Calculated properties

Formula	Space group	Method	Remark	Highest-frequency Γ mode without LO–TO splitting [cm^-1]
Al3Hg2	P-3m1	HSE	without LO-TO splitting	221